Computed values

ferroelectric orthorhombic HfO2, iridium replacing hafnium; DD-RSH-CAM; lowest stable charge state: -5 e
ordered AlSb0.5As0.5 in P-4m2, calcium replacing aluminum, chemically ordered alloy; HSE (remark: a lower state may be missing; a further charge may be stable; not checked against measurements); lowest stable charge state: -1 e